Calculated properties

| formula | symmetry | system | method | result |
|---|---|---|---|---|
| Al2CrNiRh4 | P4/mmm, tetragonal | using the CrRh4NiGa2 cell parameters | TASK | density of states N(E) averaged over approximately E_F ± 0.2 eV 1.009 states/eV per atom; spin polarisation in the vicinity of the Fermi level -5.57 %; maximum spin magnetic moment on a single atom 3.278 μB |
| HfOZr2 | C2, monoclinic | at 9 GPa | r2SCAN | density of states N(E) averaged over approximately E_F ± 0.2 eV 0.539 states/eV per atom |
| CuIMgP | Pmm2, orthorhombic | - | SCAN | density of states N(E) averaged over approximately E_F ± 0.2 eV 0.455 states/eV per atom; mean carrier speed at the Fermi energy 3.318 10⁵ m/s |
| Ti3HfO | Pm-3m | - | PBEsol | density of states N(E) averaged over approximately E_F ± 0.2 eV 0.781 states/eV per atom; G_VRH 80.65 GPa; Hill-averaged Young's modulus 206.4 GPa; elastic stiffness constant C11 235.2 GPa; elastic stiffness constant C12 116.5 GPa; elastic stiffness constant C44 99.05 GPa |